First-principles data

H<sub>6</sub>SiC<sub>2</sub>P<sub>2</sub>O<sub>6</sub> (P6<sub>3</sub>, #173) | r²SCAN+rVV10 | incompressibility 22 GPa
BiPtMg (F-43m, #216) | r²SCAN+rVV10 | incompressibility 96 GPa
high-BaSi<sub>2</sub>O<sub>5</sub> | r²SCAN | incompressibility 56 GPa
Zr<sub>4</sub>SrN<sub>5</sub> (C2/m, #12) | PBEsol | incompressibility 211 GPa